Calculated properties

Within vdW-DF-C09, AlZn3Sc4 (R-3m, no. 166) is found to have a calculated energy band gap of 0.00 eV. the ReTl2Cl2Br4(110) surface (C2/m, no. 12) (slab thickness = 17.2 Å) was studied in HSE06 hybrid DFT (remark: not the ground state), where its calculated energy band gap equals 2.37 eV. Within HSE06 hybrid DFT, the Eu2CN2Cl2(100) surface (C2/m, no. 12) (slab thickness = 14.2 Å) is found to have a calculated energy band gap of 1.75 eV. Within GW (G₀W₀@r2SCAN), the (110) surface of MgScGa (F-43m) (9.0 Å film) is found to have a calculated energy band gap of 0.67 eV. the Sn4Ni2Pd(10-11) surface (R-3m, no. 166) (slab thickness = 10.6 Å) was studied in GAM, where its calculated energy band gap equals 0.00 eV. ZnNiY2O6 (R-3, no. 148) was studied in HSE06 hybrid DFT, where its calculated energy band gap equals 2.73 eV. A 2D sheet of TaHfSe2Te2 (P2/m, no. 10) (thickness of 2 layers) was studied in r2SCAN+D3(BJ), where its calculated energy band gap equals 0.00 eV. WTiSi2C4 (P3m1) was studied in HSE06 hybrid DFT, where its calculated energy band gap equals 0.00 eV. Within HSE06 hybrid DFT, the (010) surface of In2Ga3As3Sb2 (Cm) (4.2 Å film) is found to have a calculated energy band gap of 1.87 eV. A (100)-oriented film of PdLa2Ca (about 11 Å thick, orientation given in the ordered crystal's axes, with strontium in place of the outermost calcium) was studied in HSE12s, where its calculated energy band gap equals 0.00 eV. The (110) surface of NbMnCoGa (F-43m) (6.2 Å film) was studied in HSE06 hybrid DFT, where its calculated energy band gap equals 0.00 eV. the ferroelectric orthorhombic hafnium oxide(110) surface (slab thickness = 3.6 Å) was studied in HSE06 hybrid DFT, where its calculated energy band gap equals 5.63 eV. As measured, bulk HfO2 (amorphous) has a band gap of 5.7 eV (electron energy loss spectroscopy).